Simulation summary

r²SCAN+rVV10 + harmonic transition-state theory on rescaled r²SCAN geometries and vibrations run on CoSi (P213), N migration by the interstitial mechanism (remark: not checked against measurements) finished: base-10 logarithm of the diffusivity D (m²/s) at 100 °C = -20.8, base-10 logarithm of the diffusivity D (m²/s) at 400 °C = -14.6, base-10 logarithm of the diffusivity D (m²/s) at 800 °C = -11.7, activation energy for diffusion from the Arrhenius slope at 400 °C = 1.04 eV, log₁₀[D₀/(m² s⁻¹)] at 400 °C = -6.8